Calculated properties

Compound & Space group & System & Method & Remark & Result \\
\hline
amorphous Ga-Zn-O with Ga:Zn = 1:5 & - & Zn atom (bonded to 4 O at 1.96 to 2.03 Å), non-defective cell, melt-quench realization 5 & LAK on r2SCAN geometries & such values missed their lab check; a learned potential made the glass & C_Q(⁶⁷Zn) 17.1 MHz \\
amorphous Ga-Zn oxide (Ga:Zn = 5:1) & - & O atom (bonded to 3 Ga; 3.77 Å from the defect) at interstitial H (charge +1; as a hydroxyl; nearest metals Ga at 2.3 Å, Zn at 2.3 Å, Ga at 2.6 Å, Ga at 2.7 Å and Ga at 2.8 Å) & r2SCAN meta-GGA & such values missed their lab check; a learned potential made the glass; includes a lasting rearrangement of the glass & ¹⁷O quadrupole coupling constant (C_Q) 5.74 MHz; asymmetry η$_{Q}$ of the quadrupole coupling tensor 0.36 \\
zinc blende InAs & - & W$_\text{In}$, charge state +1, 2 unpaired electrons & HSE06 hybrid DFT & - & distance between W and its 4 nearest As neighbours 2.47 Å; longitudinal force constant Φ$_{L}$(W–As) for the 4 As atoms nearest to W 8.4 eV/Å² \\
amorphous Ga-Zn-O with Ga:Zn = 1:2 & - & O atom (bonded to 2 Ga and 1 Zn; 2.76 Å from the defect) at interstitial H (charge -1; as a hydroxyl; nearest metals Ga at 2.4 Å, Ga at 2.6 Å, Zn at 2.6 Å, Zn at 2.8 Å and Zn at 3.0 Å) & r2SCAN meta-GGA & not checked against measurements; a learned potential made the glass; metals trap two of the electrons, and in HSE06 such forms are almost never as stable as charge +1; without the cell's charged background, about 0.2 eV higher per unit of positive charge; with the core hole its sign may differ & initial-state O 1s core-level binding energy shift relative to the O average in the defect-free film -0.21 eV; O 1s BE shift (initial state only, same atom, defective minus pristine) -0.15 eV \\
wurtzite Al0.67Sc0.33N with Ca on 2.08% of the cation sites and Ti on 2.08% of the cation sites & - & stress-free, one quasi-random Al30Sc16TiCaN48 cell, uniform polarization reversal through the layered hexagonal structure & r2SCAN+rVV10 & not checked against measurements & energy barrier for polarization reversal 76.1 meV per formula unit; energy difference between the reversed and initial states at fixed dopant positions 9.6 meV per formula unit; P$_{s}$ = ΔP/2 along the c axis 107.8 μC cm⁻² \\
clean β-Ga$_{2}$O$_{3}$(010) slab & - & Cl atom (bonded to 2 Ga of the surface; one of 2 alike) of reacted SiCl4 (split into Cl2Si (on O) and 2 × Cl (on Ga)), coverage 0.73 × 10¹⁴ cm⁻² & PBEsol ΔSCF on r2SCAN+rVV10 geometries & not checked against measurements; the surface is metastable, as it has a lower form; other products may be lower & Cl 2p3/2 binding energy shift relative to Cl bonded to Si in gas-phase SiCl$_{4}$ -1.32 eV \\
Cu & Fm$\bar{3}$m & Br–vacancy complex, bromine uptake from HBr with H$_{2}$ evolution, at a site bordered by 12 Cu, counting the cost of creating the vacancy & RPBE on rescaled r2SCAN geometries & not checked against measurements & dissolution energy neglecting zero-point vibrations 2.69 eV; impurity solution energy after r2SCAN zero-point correction 2.68 eV \\
polar orthorhombic HfO$_{2}$ (space group 29) with cation-site Gd at 12.5% and compensating O vacancies on 3.12% of the O sublattice & - & (001)-oriented film at -2% epitaxial strain, biaxial, one Hf$_{28}$Gd$_{4}$O$_{62}$ special quasirandom structure, uniform switching through the t-phase & r2SCAN+rVV10 & not checked against measurements & energy barrier for polarization reversal 46.6 meV per formula unit; energy difference between the reversed and initial states at fixed dopant positions 43.6 meV per formula unit; P$_{s}$ = ΔP/2 along the c axis 40.7 μC cm⁻² \\
gaseous TaI3 & - & name: tantalum triiodide & binary-encounter-Bethe (BEB) theory on G0W0 levels//ωB97X-D3(BJ) & not checked against measurements; a ground state's spin is unsure & total electron impact ionisation cross-section at 50 eV 22.2 Å²; total electron impact ionisation cross-section at 70 eV 21.7 Å²; total electron impact ionisation cross-section at 100 eV 19.8 Å²; total electron impact ionisation cross-section at 200 eV 14.4 Å²; total electron impact ionisation cross-section at 500 eV 7.90 Å²; total electron impact ionisation cross-section at 1000 eV 4.66 Å² \\
monoclinic HfO$_{2}$ & - & Nb$_\text{Hf}$–O$_\text{i}$ pair, charge -2, spin 1/2, about C1 symmetry, nucleus: Nb with 8 O at 2.03 to 2.37 Å, part of the defect and with the most spin & PBEsol on HSE06 geometries & - & spin density integrated over the atom's Voronoi cell 0.705 electrons \\
H loss from Si$_{3}$H$_{8}$* to give SiH$_{3}$SiHSiH$_{3}$* and H* on the Si-terminated (112) facet of tetragonal-phase WSi$_{2}$ already carrying 14.5 F adatoms per nm² & - & slab cell with a surface area of 1.24 nm² & optB88-vdW//rev-vdW-DF2 & the same calculation in rev-vdW-DF2 missed its lab check on clean surfaces' barriers; the layer has a lower arrangement that the search missed; the surface itself rearranges; counts from the reactant's rearranged layer; the top may be too high, as its layer is in a higher form than the reactant's; may include a further rebuilding of the surface & transition-state energy referenced to the vapor-phase reactant 0.30 eV; ΔE$_{TS}$ relative to the clean surface (gas-phase reference for both) 0.54 eV \\
α-cristobalite SiO$_{2}$(101) surface with 4.9 single silanol groups per nm² & - & band of the Si-O stretch of O bonded to Hf and Si (mixed with the Hf-O stretch of O bonded to Hf and Si; one mode per cell) at the reacting site after the step O-H* + HfI4 → O-HfI3* + HI, 1.6 nm² per periodic cell & DFT (PBEsol) & not checked against measurements; the product may have lower forms; rough, from few k-points & in-plane IR intensity per cell (x + y) 250 km/mol \\
4H-SiC & - & C$_\text{Si}$–V$_\text{Si}$ pair, one Si(h) and one Si(k) site, total magnetic moment 0 μB in charge state 0 and 1 μB in charge state -1, metastable configuration for charge -1 & DD-r2SCAN & the spin is unsure; may be a broken-symmetry spin state; from an extrapolated curve; such barriers missed their lab check, and real ones can be far lower & classical thermal barrier for hole capture from the 1D configuration-coordinate model, starting charge state -1 1.57 eV \\
gas-phase ligand exchange Rh(hfac)(CO)2 + SiH2Cl2 → RhH(CO)2 + SiHCl2OC(CF3)(CHC(CF3)(O)) & - & hfac: hexafluoroacetylacetonate & transition-state theory with Eckart tunneling on r2SCAN-D4//ωB97X-D3(BJ) & not checked against measurements & log10 of the high-pressure-limit rate constant (cm³ molecule⁻¹ s⁻¹) at 100 °C -27.5; log10 of the high-pressure-limit rate constant (cm³ molecule⁻¹ s⁻¹) at 200 °C -25.0; log10 of the high-pressure-limit rate constant (cm³ molecule⁻¹ s⁻¹) at 300 °C -23.4; log10 of the high-pressure-limit rate constant (cm³ molecule⁻¹ s⁻¹) at 400 °C -22.3 \\
HfO$_{2}$ + 6.25 at.% In (cation basis), orthorhombic Pbca, antipolar, with 1.56% of O sites empty to balance the dopant charge & - & in-plane lattice fixed to the polar phase's (111) plane at 0% biaxial strain, most stable orientation of this phase, one Hf$_{30}$In$_{2}$O$_{63}$ special quasirandom structure & r2SCAN+rVV10 & not checked against measurements & min(a$_{pc}$, b$_{pc}$, c$_{pc}$) 5.014 Å; median of the three pseudocubic lattice parameters 5.047 Å; longest pseudocubic lattice parameter 5.228 Å \\
C & Fd$\bar{3}$m & Si$_\text{C}$–C$_\text{i}$ pair, charge +1, C1 but nearly Cs symmetry, local vibrational mode: the 2nd highest of 3 & PBEsol at r2SCAN's lattice & - & harmonic vibrational wavenumber 1619 cm^-1 \\
fivefold site on the (100) surface of ScF$_{3}$ & - & reaction Sc* + 3 F* + 3 H2O(g) → Sc vacancy + Sc(OH)3(g) + 3 HF(g) at a top Sc atom (originally bonded to 5 F), 1.62 nm² slab cell & rev-vdW-DF2//r2SCAN+rVV10 & r2SCAN+rVV10 missed its lab check on which materials etch; includes a rearrangement of the surface; the vacancy's form may be peculiar to r2SCAN+rVV10 & net reaction energy per atom removed 6.89 eV \\
grain boundary diffusion of H along the Σ3(112)[1$\bar{1}$0] symmetric tilt boundary of fcc Al & - & - & RPBE & the same calculation in r2SCAN missed its lab check & E$_{a}$ along [1$\bar{1}$0], with any defect formation energy included 0.09 eV; E$_{a}$ along [11$\bar{1}$], with any defect formation energy included 0.26 eV; change in diffusion activation energy from bulk to boundary (direction of lowest activation energy) -0.09 eV; E$_{a}$,gb(min) − E$_{a}$,bulk + ΔE$_{seg}$ -0.34 eV \\
gaseous MoCp2H2 & - & name: bis(cyclopentadienyl)dihydridomolybdenum & G0W0@ωB97X-D3(BJ)//ωB97X-D3(BJ) & not checked against measurements & ionization energy of occupied level 13, counted from the highest, degenerate levels grouped 22.6 eV; ionization energy of occupied level 14, counted from the highest, degenerate levels grouped 26.9 eV \\
GaAlSb2 & P-4m2 & interstitial Co, an ordered alloy, with the pure elements as reservoirs & rev-vdW-DF2 with HSE06 band edges & a lower state may be missing; not checked against measurements & midgap formation energy 2.03 eV; stable charge state q at midgap E$_{F}$ 1 e \\
amorphous multicomponent oxide with In, Ga and Zn cations in a mole ratio of 4:1:1 & - & O atom (of a hydroxyl; neighbours Zn at 2.06 Å (which has 4 O), Zn at 2.15 Å (4 O), In at 2.25 Å (6 O); H at 0.973 Å; 0.97 Å from the defect) at interstitial H (charge +1; as a hydroxyl; nearest metals Zn at 2.4 Å, Zn at 2.5 Å, In at 2.6 Å, Ga at 2.6 Å and Ga at 2.8 Å), spectrum broadened by 1 eV, photon energies calibrated using the experimental ZnO peak & LAK with a full core hole on r2SCAN geometries & not checked against measurements; a learned potential made the glass & X-ray absorption cross-section σ at O K-edge peak 1 of 3 1.62 Mb; peak absorption cross section at the oxygen K edge (2nd peak out of 3) 1.07 Mb; O K-edge XANES intensity at the top of peak 3 of 3 (as a cross section) 0.45 Mb \\
Ga3AlP4 & P-43m & Mo on Al's site, an ordered alloy, in the growth that favours it most, with chemical potentials relative to the elements of -0.47 eV for Mo and -0.55 eV for Al & r2SCAN with HSE06 band edges & not checked against measurements & formation energy E$_{f}$ of the defect with charge -3 for a Fermi level at the top of the valence band 9.73 eV; midgap formation energy 2.78 eV \\
α-Al2O3 & R-3c & Cl on O's site next to Y on Al's site, in its lowest form at each charge & DD-r2SCAN & not checked against measurements & minimum eigenvalue of the elastic dipole tensor P(q = +1), electron chemical potential at the VBM (positive for a defect that expands the host) 28.7 eV; middle eigenvalue of the elastic dipole tensor, charge state +1, E$_{F}$ at the valence band maximum (positive for lattice expansion) 42.4 eV; elastic dipole tensor, max. principal value (q = +1, E$_{F}$ at VBM, > 0 for expansion) 47.4 eV \\
wurtzite BeO & - & W$_\text{Be}$ & r2SCAN meta-GGA & - & minimum W–O interatomic distance in charge state -3 1.92 Å; W off-site displacement, q = -3 0.39 Å \\